Compound & Symmetry & Theory & Result & experimental value \\
\hline
trigonal Li$_2$MnO$_6$Te & P$\bar{3}$1c & r2SCAN+U & largest atom-resolved magnetic moment 2.59 Bohr magnetons; magnetization 0.00 T; energy gain of the FM state over the most stable alternative spin configuration -3 meV per magnetic atom & - \\
Mn2SnO4 & Imma & r2SCAN+U & largest atom-resolved magnetic moment 4.23 Bohr magnetons; magnetization 0.00 T; energy gain of the FM state over the most stable alternative spin configuration -35 meV per magnetic atom & Mn2SnO4 (spinel, Fd-3m): saturation moment per atom = 0.0543 μB (magnetisation) \\
monoclinic potassium ozonide & P2$_1$ & r2SCAN & largest atom-resolved magnetic moment 0.29 Bohr magnetons; magnetization 0.00 T; energy gain of the FM state over the most stable alternative spin configuration -1 meV per magnetic atom & - \\
Cu5Ni2O7 & P1 & r2SCAN & largest atom-resolved magnetic moment 1.54 Bohr magnetons; magnetization 0.00 T & - \\
monoclinic CoCr$_5$S$_8$ & P2/m & r2SCAN & largest atom-resolved magnetic moment 2.69 Bohr magnetons; magnetization 0.00 T; energy gain of the FM state over the most stable alternative spin configuration -16 meV per magnetic atom & - \\
spinel cadmium chromium selenide & - & r2SCAN & largest atom-resolved magnetic moment 2.96 Bohr magnetons & - \\
trigonal F$_6$Mn$_2$Ni & P$\bar{3}$1m & r2SCAN & largest atom-resolved magnetic moment 4.22 Bohr magnetons; magnetization 0.87 T; energy gain of the FM state over the most stable alternative spin configuration -56 meV per magnetic atom & - \\
Co2TeO6 & C2/m & r2SCAN+U+rVV10 & largest atom-resolved magnetic moment 2.95 Bohr magnetons; magnetization 0.00 T; energy gain of the FM state over the most stable alternative spin configuration -172.3 meV per magnetic atom & - \\
monoclinic GeMnNa$_2$O$_4$ & Pc & r2SCAN+U & largest atom-resolved magnetic moment 4.04 Bohr magnetons; magnetization 0.00 T; energy gain of the FM state over the most stable alternative spin configuration -1 meV per magnetic atom & - \\
monoclinic PS$_4$V & C2/m & r2SCAN+rVV10 & largest atom-resolved magnetic moment 1.64 Bohr magnetons; magnetization 0.00 T; energy gain of the FM state over the most stable alternative spin configuration -17 meV per magnetic atom & - \\
Ca2ScOsO6 & P21/c & r2SCAN & largest atom-resolved magnetic moment 1.35 Bohr magnetons; magnetization 0.00 T; energy gain of the FM state over the most stable alternative spin configuration -50 meV per magnetic atom & - \\
tetragonal Gd$_3$N$_6$Ta$_2$ & I4/mmm & r2SCAN & largest atom-resolved magnetic moment 6.93 Bohr magnetons; magnetization 0.00 T; magnitude of the spin polarisation of the Fermi-level density of states 0.0 %; energy gain of the FM state over the most stable alternative spin configuration -2 meV per magnetic atom & - \\